Relaxed structures from a DFT study of these cases:
- a 2-atom In cluster on hydroxylated monoclinic HfO2(-111), with 2.3 terminal OH and 2.3 bridging OH per nm²
- a single In adatom on hydroxylated monoclinic HfO2(-111), with 2.3 terminal OH and 2.3 bridging OH per nm²
- a 3-atom In cluster on hydroxylated monoclinic HfO2(-111), with 2.3 terminal OH and 2.3 bridging OH per nm²
- a 4-atom In cluster on hydroxylated monoclinic HfO2(-111), with 2.3 terminal OH and 2.3 bridging OH per nm²
- a 5-atom In cluster on hydroxylated monoclinic HfO2(-111), with 2.3 terminal OH and 2.3 bridging OH per nm²
- a 6-atom In cluster on hydroxylated monoclinic HfO2(-111), with 2.3 terminal OH and 2.3 bridging OH per nm²

They can include metastable forms and reference structures, such as a clean host or a free molecule. Learned potentials proposed many of the starting structures, and made any amorphous part.

A slab (H12Hf36In4O78), relaxed in PBEsol with the first 45 atoms held:
130
Lattice="11.8704 0 0 -4.9449 11.0328 0 0 0 29.8" pbc="T T F"
H 5.752 0.768 2.002
H 0.146 4.445 2.002
H 6.412 8.123 2.002
O 6.536 0.736 2.554
O 0.931 4.414 2.554
O 7.197 8.091 2.554
H 7.313 2.318 2.788
H 1.708 5.995 2.788
H -3.897 9.673 2.788
O 7.826 3.063 3.194
O 2.221 6.74 3.194
O -3.384 10.418 3.194
O 10.59 0.437 3.717
O 4.985 4.115 3.717
O -0.62 7.792 3.717
O 4.18 0.523 3.891
O -1.425 4.201 3.891
O 4.84 7.878 3.891
O 1.743 1.993 4.308
Hf 9.5 2.306 4.263
O 8.008 5.67 4.308
Hf 3.895 5.984 4.263
O 2.403 9.348 4.308
Hf -1.71 9.662 4.263
Hf 6.26 0.164 4.484
O 8.253 0.694 4.527
Hf 3.756 2.563 4.467
Hf 0.655 3.842 4.484
O 2.648 4.372 4.527
Hf -1.849 6.241 4.467
Hf 6.92 7.519 4.484
O -2.957 8.05 4.527
Hf 4.416 9.918 4.467
Hf 0.508 0.409 4.787
Hf 6.773 4.087 4.787
Hf 1.168 7.764 4.787
O 5.818 2.115 5.187
O 0.212 5.793 5.187
O 6.478 9.47 5.187
O -0.556 2.245 5.378
O 5.71 5.923 5.378
O 0.105 9.6 5.378
O 8.502 3.201 5.728
O 2.897 6.879 5.728
O -2.708 10.556 5.728
O 3.7 2.764 6.432
O -1.904 6.453 6.431
O 4.369 10.141 6.436
O 6.615 0.157 6.803
O 1.01 3.826 6.786
O 7.277 7.521 6.796
O 0.209 0.3 6.938
O 6.475 3.973 6.941
O 0.867 7.657 6.943
Hf 5.487 1.975 7.299
Hf -0.11 5.649 7.283
Hf 6.142 9.342 7.306
Hf -0.268 2.283 7.543
Hf 6.004 5.964 7.537
O 4.218 0.409 7.611
O -1.387 4.088 7.595
O 4.879 7.771 7.591
Hf 0.394 9.642 7.579
O 9.623 1.685 7.687
O 4.029 5.36 7.685
Hf 2.902 7.171 7.745
O -1.587 9.043 7.696
Hf -2.699 10.856 7.746
Hf 8.507 3.494 7.751
Hf 8.369 0.115 8.002
Hf 2.77 3.797 7.984
Hf -2.844 7.479 7.985
O 8.031 5.477 8.342
O 2.441 9.155 8.341
O 1.758 1.8 8.354
O 7.23 1.945 8.539
O 1.629 5.628 8.501
O -3.968 9.323 8.533
O -1.063 6.658 8.832
O 4.541 2.966 8.852
O 5.196 10.343 8.871
O -0.29 2.548 9.578
O 5.991 6.266 9.557
O 0.387 9.881 9.605
O 8.81 3.53 9.905
O 3.186 7.206 9.902
O -2.4 10.922 9.94
O 2.424 3.679 10.066
O -3.188 7.338 10.078
O 3.067 11.017 10.109
Hf 1.462 1.719 10.499
Hf 7.737 5.385 10.486
Hf 2.11 9.017 10.472
O 0 5.046 10.743
Hf 7.582 1.945 10.775
Hf 4.495 3.328 10.84
Hf 1.982 5.611 10.796
Hf -1.112 6.84 10.794
O 6.272 8.784 10.775
Hf -3.59 9.3 10.781
O 5.573 1.431 10.871
O 6.52 3.802 10.913
Hf 5.107 10.567 10.872
O 0.231 0.116 10.987
Hf -1.275 3.47 11.041
Hf 5.014 7.184 11.026
O 0.907 7.427 11.042
Hf -0.657 10.924 11.085
O -1.507 8.834 11.311
O 9.606 1.6 11.419
O 4.048 5.306 11.399
O 3.217 1.78 11.617
O -2.35 5.324 11.563
O 3.906 8.998 11.553
O 0.387 2.692 12.115
O 6.678 6.402 12.074
O 1.121 10.007 12.112
H 0.939 3.483 12.492
H 7.194 7.175 12.479
H 1.614 10.794 12.516
O 1.717 4.855 12.684
O 7.906 8.666 12.737
O 7.273 1.306 12.772
H 2.522 4.769 13.223
H 8.102 1.231 13.28
H -3.176 8.647 13.315
In 6.919 11.005 13.541
In -0.518 9.002 13.588
In 5.062 2.344 13.707
In 2.891 0.506 13.919

A slab (H12Hf36In4O78), relaxed in rev-vdW-DF2 with the first 45 atoms held:
130
Lattice="11.8704 0 0 -4.9449 11.0328 0 0 0 29.8" pbc="T T F"
H 5.752 0.768 2.002
H 0.146 4.445 2.002
H 6.412 8.123 2.002
O 6.536 0.736 2.554
O 0.931 4.414 2.554
O 7.197 8.091 2.554
H 7.313 2.318 2.788
H 1.708 5.995 2.788
H -3.897 9.673 2.788
O 7.826 3.063 3.194
O 2.221 6.74 3.194
O -3.384 10.418 3.194
O 10.59 0.437 3.717
O 4.985 4.115 3.717
O -0.62 7.792 3.717
O 4.18 0.523 3.891
O -1.425 4.201 3.891
O 4.84 7.878 3.891
O 1.743 1.993 4.308
Hf 9.5 2.306 4.263
O 8.008 5.67 4.308
Hf 3.895 5.984 4.263
O 2.403 9.348 4.308
Hf -1.71 9.662 4.263
Hf 6.26 0.164 4.484
O 8.253 0.694 4.527
Hf 3.756 2.563 4.467
Hf 0.655 3.842 4.484
O 2.648 4.372 4.527
Hf -1.849 6.241 4.467
Hf 6.92 7.519 4.484
O -2.957 8.05 4.527
Hf 4.416 9.918 4.467
Hf 0.508 0.409 4.787
Hf 6.773 4.087 4.787
Hf 1.168 7.764 4.787
O 5.818 2.115 5.187
O 0.212 5.793 5.187
O 6.478 9.47 5.187
O -0.556 2.245 5.378
O 5.71 5.923 5.378
O 0.105 9.6 5.378
O 8.502 3.201 5.728
O 2.897 6.879 5.728
O -2.708 10.556 5.728
O 3.693 2.759 6.448
O -1.91 6.447 6.445
O 4.361 10.136 6.452
O 6.617 0.153 6.82
O 1.013 3.82 6.802
O 7.28 7.518 6.81
O 0.206 0.295 6.957
O 6.47 3.968 6.96
O 0.864 7.653 6.961
Hf 5.486 1.977 7.322
Hf -0.109 5.65 7.304
Hf 6.143 9.343 7.327
O 4.218 0.406 7.643
Hf -0.269 2.277 7.57
O -1.386 4.086 7.629
Hf 6.001 5.959 7.564
O 4.878 7.769 7.622
Hf 0.392 9.637 7.611
O 9.62 1.675 7.697
O 4.026 5.349 7.699
O -1.591 9.033 7.703
Hf 8.505 3.485 7.769
Hf 2.899 7.163 7.764
Hf -2.7 10.847 7.767
Hf 8.365 0.105 8.033
Hf 2.766 3.784 8.018
Hf -2.848 7.468 8.013
O 1.762 1.79 8.39
O 8.034 5.471 8.373
O 2.442 9.149 8.374
O 1.625 5.621 8.535
O 7.226 1.938 8.575
O -3.973 9.316 8.569
O 4.544 2.961 8.895
O -1.059 6.655 8.872
O 5.204 10.342 8.912
O -0.297 2.521 9.622
O 5.981 6.241 9.6
O 0.376 9.865 9.653
O 8.815 3.522 9.942
O 3.189 7.195 9.939
O -2.396 10.905 9.992
O 2.416 3.667 10.121
O -3.191 7.323 10.125
O 3.063 11.004 10.159
Hf 1.463 1.7 10.549
Hf 7.737 5.368 10.533
Hf 2.11 9.007 10.52
Hf 7.579 1.931 10.84
O -0.005 5.029 10.783
Hf -1.113 6.835 10.846
O 6.268 8.76 10.814
Hf -3.595 9.28 10.846
O 5.571 1.406 10.924
Hf 4.489 3.302 10.9
Hf 1.979 5.599 10.865
Hf 5.112 10.555 10.924
O 6.516 3.788 10.967
O 0.235 0.099 11.07
Hf -1.282 3.457 11.097
Hf 5.005 7.164 11.086
O 0.904 7.419 11.104
Hf -0.662 10.897 11.178
O -1.519 8.821 11.406
O 9.614 1.583 11.478
O 4.045 5.285 11.464
O -2.355 5.312 11.638
O 3.903 8.982 11.626
O 3.207 1.758 11.691
O 6.67 6.366 12.149
O 0.38 2.671 12.194
O 1.135 9.989 12.186
H 0.914 3.433 12.596
H 7.184 7.114 12.576
H 1.632 10.749 12.606
O 1.701 4.925 12.784
O 7.902 8.681 12.82
O 7.299 1.363 12.861
H 8.129 1.298 13.368
H 2.486 4.88 13.355
H -3.181 8.672 13.394
In 6.878 11.01 13.704
In -0.459 8.953 13.768
In 5.076 2.435 13.86
In 2.918 0.507 14.092

A slab (H12Hf36In4O78), relaxed in PBEsol with the first 45 atoms held:
130
Lattice="11.8704 0 0 -4.9449 11.0328 0 0 0 29.8" pbc="T T F"
H 5.752 0.768 2.002
H 0.146 4.445 2.002
H 6.412 8.123 2.002
O 6.536 0.736 2.554
O 0.931 4.414 2.554
O 7.197 8.091 2.554
H 7.313 2.318 2.788
H 1.708 5.995 2.788
H -3.897 9.673 2.788
O 7.826 3.063 3.194
O 2.221 6.74 3.194
O -3.384 10.418 3.194
O 10.59 0.437 3.717
O 4.985 4.115 3.717
O -0.62 7.792 3.717
O 4.18 0.523 3.891
O -1.425 4.201 3.891
O 4.84 7.878 3.891
O 1.743 1.993 4.308
Hf 9.5 2.306 4.263
O 8.008 5.67 4.308
Hf 3.895 5.984 4.263
O 2.403 9.348 4.308
Hf -1.71 9.662 4.263
Hf 6.26 0.164 4.484
O 8.253 0.694 4.527
Hf 3.756 2.563 4.467
Hf 0.655 3.842 4.484
O 2.648 4.372 4.527
Hf -1.849 6.241 4.467
Hf 6.92 7.519 4.484
O -2.957 8.05 4.527
Hf 4.416 9.918 4.467
Hf 0.508 0.409 4.787
Hf 6.773 4.087 4.787
Hf 1.168 7.764 4.787
O 5.818 2.115 5.187
O 0.212 5.793 5.187
O 6.478 9.47 5.187
O -0.556 2.245 5.378
O 5.71 5.923 5.378
O 0.105 9.6 5.378
O 8.502 3.201 5.728
O 2.897 6.879 5.728
O -2.708 10.556 5.728
O 3.706 2.776 6.429
O -1.901 6.454 6.429
O 4.358 10.125 6.438
O 6.621 0.154 6.799
O 1.007 3.83 6.789
O 7.271 7.516 6.794
O 0.205 0.299 6.944
O 6.475 3.977 6.943
O 0.865 7.655 6.932
Hf 5.494 1.975 7.283
Hf -0.111 5.652 7.284
Hf 6.142 9.333 7.297
Hf 0.391 9.638 7.535
O 4.22 0.414 7.59
Hf -0.268 2.285 7.578
O -1.383 4.091 7.599
Hf 6.003 5.963 7.57
O 4.88 7.761 7.607
O 9.624 1.677 7.698
Hf 8.517 3.498 7.745
O 4.028 5.356 7.697
O -1.59 9.045 7.682
Hf -2.706 10.859 7.744
Hf 2.908 7.164 7.754
Hf 8.375 0.109 8.006
Hf 2.753 3.8 7.981
Hf -2.849 7.481 7.977
O 1.775 1.801 8.341
O 8.053 5.48 8.329
O 2.411 9.139 8.35
O 7.237 1.959 8.522
O 1.631 5.632 8.502
O -3.987 9.317 8.524
O 4.543 2.975 8.834
O -1.051 6.683 8.831
O 5.199 10.307 8.874
O -0.279 2.549 9.594
O 6.016 6.231 9.598
O 0.362 9.914 9.571
O 8.821 3.545 9.928
O 3.203 7.202 9.939
O -2.408 10.882 9.909
O 2.427 3.667 10.068
O -3.172 7.37 10.069
O 3.046 11.008 10.085
Hf 1.448 1.706 10.493
Hf 7.746 5.357 10.478
Hf 2.109 9.032 10.477
Hf 7.607 1.952 10.738
O 5.612 1.399 10.815
Hf 4.484 3.211 10.786
O 0.008 5.108 10.783
Hf 2 5.609 10.808
Hf -1.101 6.915 10.785
Hf -3.608 9.305 10.758
O 6.278 8.738 10.915
Hf 5.144 10.556 10.869
O 0.255 0.096 11.011
O 6.505 3.761 10.954
O 0.904 7.465 11.007
Hf -0.608 10.842 11.034
Hf -1.27 3.561 11.11
Hf 4.986 7.122 11.124
O 9.666 1.516 11.272
O 4.07 5.211 11.379
O -1.563 8.941 11.428
O -2.329 5.419 11.521
O 3.865 9.035 11.548
O 3.265 1.663 11.552
O 0.481 2.725 12.075
O 6.766 6.284 12.083
O 1.074 10.072 12.108
H 0.992 3.492 12.504
H 1.641 10.796 12.48
H 7.243 6.935 12.634
O 1.741 4.975 12.724
O 7.482 1.512 12.784
O -3.769 9.022 12.861
H -2.858 8.9 13.191
H 6.729 1.879 13.277
H 2.554 4.968 13.257
In 9.677 2.161 13.626
In 4.852 8.485 13.841
In 7.064 10.666 14.096
In 4.732 10.942 15.572

A slab (H12Hf36In4O78), relaxed in rev-vdW-DF2 with the first 45 atoms held:
130
Lattice="11.8704 0 0 -4.9449 11.0328 0 0 0 29.8" pbc="T T F"
H 5.752 0.768 2.002
H 0.146 4.445 2.002
H 6.412 8.123 2.002
O 6.536 0.736 2.554
O 0.931 4.414 2.554
O 7.197 8.091 2.554
H 7.313 2.318 2.788
H 1.708 5.995 2.788
H -3.897 9.673 2.788
O 7.826 3.063 3.194
O 2.221 6.74 3.194
O -3.384 10.418 3.194
O 10.59 0.437 3.717
O 4.985 4.115 3.717
O -0.62 7.792 3.717
O 4.18 0.523 3.891
O -1.425 4.201 3.891
O 4.84 7.878 3.891
O 1.743 1.993 4.308
Hf 9.5 2.306 4.263
O 8.008 5.67 4.308
Hf 3.895 5.984 4.263
O 2.403 9.348 4.308
Hf -1.71 9.662 4.263
Hf 6.26 0.164 4.484
O 8.253 0.694 4.527
Hf 3.756 2.563 4.467
Hf 0.655 3.842 4.484
O 2.648 4.372 4.527
Hf -1.849 6.241 4.467
Hf 6.92 7.519 4.484
O -2.957 8.05 4.527
Hf 4.416 9.918 4.467
Hf 0.508 0.409 4.787
Hf 6.773 4.087 4.787
Hf 1.168 7.764 4.787
O 5.818 2.115 5.187
O 0.212 5.793 5.187
O 6.478 9.47 5.187
O -0.556 2.245 5.378
O 5.71 5.923 5.378
O 0.105 9.6 5.378
O 8.502 3.201 5.728
O 2.897 6.879 5.728
O -2.708 10.556 5.728
O 3.7 2.771 6.446
O -1.908 6.446 6.445
O 4.353 10.121 6.453
O 6.623 0.15 6.814
O 1.01 3.825 6.806
O 7.275 7.512 6.809
O 0.203 0.294 6.963
O 6.472 3.972 6.962
O 0.862 7.651 6.95
Hf 5.493 1.977 7.306
Hf -0.111 5.653 7.307
Hf 6.143 9.334 7.318
O 4.22 0.411 7.625
Hf -0.269 2.278 7.606
O -1.383 4.088 7.637
Hf 6 5.958 7.597
O 4.879 7.761 7.639
Hf 0.39 9.632 7.564
O 9.622 1.669 7.706
O 4.025 5.347 7.707
O -1.593 9.036 7.691
Hf 8.514 3.491 7.764
Hf 2.905 7.156 7.773
Hf -2.708 10.85 7.764
Hf 8.37 0.1 8.033
Hf 2.749 3.788 8.016
Hf -2.852 7.469 8.009
O 1.778 1.793 8.376
O 8.052 5.473 8.365
O 2.416 9.133 8.383
O 1.627 5.625 8.538
O 7.232 1.953 8.558
O -3.991 9.309 8.561
O 4.545 2.97 8.88
O -1.047 6.68 8.873
O 5.203 10.309 8.912
O -0.287 2.518 9.64
O 6.002 6.215 9.641
O 0.354 9.889 9.617
O 8.823 3.531 9.97
O 3.209 7.19 9.98
O -2.403 10.869 9.95
O 2.421 3.653 10.124
O -3.178 7.355 10.117
O 3.044 10.998 10.133
Hf 1.451 1.686 10.543
Hf 7.742 5.348 10.528
Hf 2.115 9.019 10.527
Hf 7.605 1.937 10.809
Hf 4.483 3.198 10.846
O 0.006 5.079 10.821
Hf -1.101 6.9 10.842
Hf -3.612 9.287 10.83
O 5.609 1.376 10.859
Hf 1.998 5.595 10.881
O 6.272 8.722 10.947
Hf 5.144 10.549 10.912
O 6.502 3.753 11.018
O 0.255 0.082 11.081
O 0.904 7.452 11.07
Hf -0.613 10.822 11.099
Hf -1.279 3.537 11.171
Hf 4.982 7.114 11.189
O 9.658 1.506 11.362
O 4.068 5.197 11.454
O -1.567 8.921 11.496
O 3.26 1.645 11.634
O -2.336 5.4 11.597
O 3.865 9.026 11.62
O 0.474 2.689 12.153
O 6.768 6.277 12.155
O 1.07 10.041 12.188
H 0.976 3.432 12.606
H 1.631 10.74 12.6
H 7.258 6.926 12.697
O 1.728 5.025 12.822
O 7.475 1.574 12.875
O -3.802 8.969 12.933
H -2.908 8.819 13.295
H 6.711 1.933 13.354
H 2.523 5.039 13.381
In 9.703 2.215 13.793
In 4.866 8.447 14.01
In -4.756 10.693 14.284
In 4.712 10.948 15.803

A slab (H12Hf36In5O78, net moment 1 μB), relaxed in r2SCAN+rVV10 with the first 45 atoms held:
131
Lattice="11.8704 0 0 -4.9449 11.0328 0 0 0 29.8" pbc="T T F"
H 5.752 0.768 2.002
H 0.146 4.445 2.002
H 6.412 8.123 2.002
O 6.536 0.736 2.554
O 0.931 4.414 2.554
O 7.197 8.091 2.554
H 7.313 2.318 2.788
H 1.708 5.995 2.788
H -3.897 9.673 2.788
O 7.826 3.063 3.194
O 2.221 6.74 3.194
O -3.384 10.418 3.194
O 10.59 0.437 3.717
O 4.985 4.115 3.717
O -0.62 7.792 3.717
O 4.18 0.523 3.891
O -1.425 4.201 3.891
O 4.84 7.878 3.891
O 1.743 1.993 4.308
Hf 9.5 2.306 4.263
O 8.008 5.67 4.308
Hf 3.895 5.984 4.263
O 2.403 9.348 4.308
Hf -1.71 9.662 4.263
Hf 6.26 0.164 4.484
O 8.253 0.694 4.527
Hf 3.756 2.563 4.467
Hf 0.655 3.842 4.484
O 2.648 4.372 4.527
Hf -1.849 6.241 4.467
Hf 6.92 7.519 4.484
O -2.957 8.05 4.527
Hf 4.416 9.918 4.467
Hf 0.508 0.409 4.787
Hf 6.773 4.087 4.787
Hf 1.168 7.764 4.787
O 5.818 2.115 5.187
O 0.212 5.793 5.187
O 6.478 9.47 5.187
O -0.556 2.245 5.378
O 5.71 5.923 5.378
O 0.105 9.6 5.378
O 8.502 3.201 5.728
O 2.897 6.879 5.728
O -2.708 10.556 5.728
O 3.701 2.771 6.426
O -1.905 6.463 6.442
O 4.365 10.122 6.427
O 6.612 0.146 6.783
O 1.01 3.839 6.792
O 7.287 7.508 6.809
O 0.203 0.292 6.944
O 6.473 3.99 6.945
O 0.862 7.653 6.945
Hf 5.497 1.978 7.286
Hf -0.129 5.67 7.312
Hf 6.164 9.327 7.29
Hf -0.265 2.284 7.543
Hf 0.385 9.634 7.549
O 4.22 0.414 7.598
O -1.386 4.09 7.581
Hf 5.999 5.973 7.587
O 4.884 7.768 7.585
O 9.635 1.677 7.691
Hf 8.515 3.503 7.748
O 4.026 5.364 7.697
Hf 2.919 7.18 7.745
O -1.588 9.033 7.691
Hf -2.699 10.846 7.747
Hf 8.364 0.12 7.962
Hf 2.76 3.795 7.965
Hf -2.831 7.463 8.034
O 1.774 1.79 8.329
O 2.425 9.153 8.333
O 8.033 5.482 8.364
O 7.239 1.96 8.484
O 1.639 5.641 8.523
O -3.979 9.305 8.542
O 4.548 2.995 8.824
O 5.191 10.299 8.843
O -1.072 6.635 8.889
O -0.26 2.601 9.562
O 6.011 6.303 9.631
O 0.373 9.912 9.578
O 8.82 3.524 9.904
O 3.244 7.231 9.924
O -2.38 10.883 9.921
O 8.025 0.005 10.043
O 2.418 3.651 10.049
O -3.163 7.362 10.161
Hf 1.482 1.699 10.476
Hf 7.718 5.357 10.49
Hf 2.129 9.045 10.456
O 5.607 1.385 10.719
Hf 2.021 5.612 10.729
O 0.213 0.139 10.822
Hf 7.604 1.937 10.768
Hf 4.499 3.21 10.781
O 0.021 5.067 10.827
Hf -3.614 9.337 10.8
Hf 5.145 10.602 10.789
Hf -1.1 6.879 10.925
O 0.924 7.453 10.942
O 6.514 3.755 10.964
O 6.284 8.794 10.98
Hf -1.247 3.462 11.063
Hf -0.599 10.864 11.058
Hf 4.974 7.192 11.182
O 4.064 5.205 11.315
O 9.663 1.569 11.39
O -1.51 8.935 11.436
O 3.887 9.098 11.54
O 3.271 1.683 11.557
O 9.498 5.28 11.569
O 0.429 2.637 12.091
O 6.71 6.313 12.097
O 1.14 10.11 12.084
H 1.67 10.923 12.384
H 0.962 3.34 12.53
O 7.295 1.305 12.688
O 1.83 4.884 12.713
O -3.533 9.609 12.841
H 6.892 6.174 13.033
H 2.708 4.857 13.116
H 8.046 1.264 13.288
H -4.297 9.867 13.365
In -1.797 8.503 13.918
In 0.658 6.407 13.995
In 3.433 7.806 14.034
In -2.162 5.551 14.072
In 1.038 9.457 14.54

A slab (H12Hf36In5O78, net moment 1 μB), relaxed in r2SCAN+rVV10 with the first 45 atoms held:
131
Lattice="11.8704 0 0 -4.9449 11.0328 0 0 0 29.8" pbc="T T F"
H 5.752 0.768 2.002
H 0.146 4.445 2.002
H 6.412 8.123 2.002
O 6.536 0.736 2.554
O 0.931 4.414 2.554
O 7.197 8.091 2.554
H 7.313 2.318 2.788
H 1.708 5.995 2.788
H -3.897 9.673 2.788
O 7.826 3.063 3.194
O 2.221 6.74 3.194
O -3.384 10.418 3.194
O 10.59 0.437 3.717
O 4.985 4.115 3.717
O -0.62 7.792 3.717
O 4.18 0.523 3.891
O -1.425 4.201 3.891
O 4.84 7.878 3.891
O 1.743 1.993 4.308
Hf 9.5 2.306 4.263
O 8.008 5.67 4.308
Hf 3.895 5.984 4.263
O 2.403 9.348 4.308
Hf -1.71 9.662 4.263
Hf 6.26 0.164 4.484
O 8.253 0.694 4.527
Hf 3.756 2.563 4.467
Hf 0.655 3.842 4.484
O 2.648 4.372 4.527
Hf -1.849 6.241 4.467
Hf 6.92 7.519 4.484
O -2.957 8.05 4.527
Hf 4.416 9.918 4.467
Hf 0.508 0.409 4.787
Hf 6.773 4.087 4.787
Hf 1.168 7.764 4.787
O 5.818 2.115 5.187
O 0.212 5.793 5.187
O 6.478 9.47 5.187
O -0.556 2.245 5.378
O 5.71 5.923 5.378
O 0.105 9.6 5.378
O 8.502 3.201 5.728
O 2.897 6.879 5.728
O -2.708 10.556 5.728
O 3.704 2.768 6.438
O -1.906 6.447 6.429
O 4.361 10.129 6.437
O 6.614 0.158 6.805
O 1.013 3.826 6.788
O 7.274 7.51 6.789
O 0.203 0.298 6.939
O 6.47 3.97 6.945
O 0.862 7.658 6.944
Hf 5.488 1.983 7.31
Hf -0.107 5.653 7.291
Hf 6.144 9.34 7.303
Hf -0.272 2.28 7.534
Hf 6 5.957 7.546
O 4.223 0.414 7.619
O -1.385 4.093 7.601
O 4.886 7.769 7.612
Hf 0.392 9.64 7.578
O 9.62 1.681 7.675
Hf 8.511 3.495 7.748
O 4.028 5.357 7.675
Hf 2.906 7.172 7.746
O -1.586 9.038 7.683
Hf -2.691 10.852 7.745
Hf 8.368 0.111 8.001
Hf 2.77 3.798 7.993
Hf -2.847 7.468 7.974
O 1.767 1.797 8.338
O 8.034 5.472 8.341
O 2.438 9.152 8.34
O 7.233 1.948 8.54
O 1.635 5.63 8.495
O -3.97 9.313 8.511
O -1.061 6.673 8.836
O 4.555 2.988 8.884
O 5.211 10.351 8.869
O -0.288 2.548 9.561
O 5.994 6.233 9.574
O 0.392 9.899 9.609
O 8.801 3.54 9.91
O 3.192 7.206 9.903
O -2.404 10.899 9.928
O 2.417 3.671 10.079
O -3.202 7.321 10.072
O 3.074 11.007 10.104
Hf 1.456 1.705 10.46
Hf 7.736 5.368 10.499
Hf 2.118 9.014 10.477
O -0.007 5.056 10.719
Hf -3.588 9.279 10.747
Hf 7.581 1.936 10.783
Hf 1.984 5.605 10.808
Hf -1.111 6.875 10.796
O 6.272 8.764 10.774
O 5.597 1.403 10.878
Hf 4.493 3.262 10.878
Hf 5.124 10.559 10.864
O 0.249 0.107 11.007
Hf -1.271 3.486 11.025
O 6.524 3.779 10.997
Hf 5.005 7.169 11.033
O 0.902 7.436 11.022
Hf -0.64 10.864 11.123
O -1.545 8.869 11.302
O 9.652 1.592 11.366
O 4.058 5.285 11.371
O 3.213 1.71 11.533
O -2.346 5.341 11.57
O 3.908 8.994 11.558
O 0.389 2.692 12.097
O 6.683 6.394 12.099
O 1.142 10.013 12.123
H 1.703 10.764 12.447
H 0.914 3.442 12.502
H 7.191 7.103 12.545
O 1.697 4.958 12.707
O 7.466 1.254 12.778
O -3.87 8.871 12.764
H 8.381 1.155 13.077
H -3.025 8.877 13.238
H 2.472 4.845 13.27
In -4.889 11.021 13.572
In 2.935 0.877 13.924
In -0.1 9.615 14.265
In 4.673 3.132 14.384
In 6.44 1.014 15.063

A slab (H12Hf36In5O78, net moment 1 μB), relaxed in r2SCAN+rVV10 with the first 45 atoms held:
131
Lattice="11.8704 0 0 -4.9449 11.0328 0 0 0 29.8" pbc="T T F"
H 5.752 0.768 2.002
H 0.146 4.445 2.002
H 6.412 8.123 2.002
O 6.536 0.736 2.554
O 0.931 4.414 2.554
O 7.197 8.091 2.554
H 7.313 2.318 2.788
H 1.708 5.995 2.788
H -3.897 9.673 2.788
O 7.826 3.063 3.194
O 2.221 6.74 3.194
O -3.384 10.418 3.194
O 10.59 0.437 3.717
O 4.985 4.115 3.717
O -0.62 7.792 3.717
O 4.18 0.523 3.891
O -1.425 4.201 3.891
O 4.84 7.878 3.891
O 1.743 1.993 4.308
Hf 9.5 2.306 4.263
O 8.008 5.67 4.308
Hf 3.895 5.984 4.263
O 2.403 9.348 4.308
Hf -1.71 9.662 4.263
Hf 6.26 0.164 4.484
O 8.253 0.694 4.527
Hf 3.756 2.563 4.467
Hf 0.655 3.842 4.484
O 2.648 4.372 4.527
Hf -1.849 6.241 4.467
Hf 6.92 7.519 4.484
O -2.957 8.05 4.527
Hf 4.416 9.918 4.467
Hf 0.508 0.409 4.787
Hf 6.773 4.087 4.787
Hf 1.168 7.764 4.787
O 5.818 2.115 5.187
O 0.212 5.793 5.187
O 6.478 9.47 5.187
O -0.556 2.245 5.378
O 5.71 5.923 5.378
O 0.105 9.6 5.378
O 8.502 3.201 5.728
O 2.897 6.879 5.728
O -2.708 10.556 5.728
O 3.695 2.756 6.429
O -1.903 6.452 6.439
O 4.362 10.112 6.431
O 6.605 0.147 6.787
O 1.008 3.832 6.791
O 7.279 7.509 6.805
O 0.205 0.29 6.939
O 6.468 3.98 6.941
O 0.863 7.655 6.943
Hf 5.493 1.974 7.29
Hf -0.122 5.667 7.307
Hf 6.157 9.329 7.293
Hf -0.269 2.277 7.54
O 4.221 0.409 7.625
O -1.38 4.09 7.604
Hf 5.995 5.959 7.584
O 4.888 7.768 7.62
Hf 0.38 9.632 7.575
O 9.626 1.68 7.664
Hf 8.512 3.499 7.743
O 4.015 5.359 7.676
Hf 2.917 7.179 7.742
O -1.595 9.031 7.68
Hf -2.694 10.843 7.754
Hf 8.362 0.123 7.962
Hf 2.758 3.791 7.966
Hf -2.838 7.457 8.009
O 1.766 1.782 8.343
O 8.044 5.474 8.344
O 2.431 9.157 8.33
O 7.232 1.956 8.493
O 1.637 5.645 8.513
O -3.98 9.305 8.54
O 4.547 2.998 8.83
O 5.215 10.354 8.84
O -1.055 6.663 8.876
O -0.284 2.542 9.568
O 5.98 6.189 9.615
O 0.349 9.851 9.611
O 8.808 3.506 9.896
O 3.212 7.225 9.936
O 2.394 3.652 10.046
O -2.408 10.875 9.95
O 3.081 11.03 10.043
O -3.189 7.326 10.114
Hf 1.462 1.683 10.489
Hf 7.715 5.333 10.486
Hf 2.108 9.049 10.455
Hf 2.021 5.596 10.727
O 5.597 1.374 10.761
Hf 7.594 1.925 10.775
Hf 4.495 3.214 10.787
O 0.009 5.065 10.775
O 6.239 8.757 10.835
Hf -3.636 9.287 10.774
Hf 5.147 10.601 10.794
Hf -1.142 6.85 10.889
O 0.231 0.097 10.982
Hf -1.264 3.474 11.034
O 6.512 3.739 10.991
O 0.919 7.441 11.05
Hf -0.627 10.883 11.133
Hf 4.979 7.164 11.16
O 4.036 5.189 11.332
O 9.659 1.577 11.395
O -1.578 8.895 11.414
O 3.243 1.717 11.522
O 3.885 9.106 11.547
O -2.363 5.287 11.56
O 0.409 2.692 12.099
O 6.729 6.305 12.085
O 1.186 10.069 12.08
H 1.692 10.888 12.375
H 0.926 3.399 12.538
O 7.341 1.28 12.71
H 7.231 6.894 12.665
O 1.739 5.115 12.76
O -3.765 8.881 12.818
H 8.149 1.217 13.229
H 2.598 5.082 13.201
H 7.303 9.075 13.316
In 0.76 7.143 13.573
In 3.854 8.204 13.871
In -1.694 8.931 13.88
In 4.233 0.592 14.601
In 1.737 9.931 14.827
